First-principles data

MgCd5STe5 in P3m1, neutral Cd vacancy (site 2 of 5), 36-atom cell, from the pure elements; HSE06 (remark: doubtful: it includes the strain energy of another functional's geometry); defect formation enthalpy ΔH$_{f}$ 3.34 eV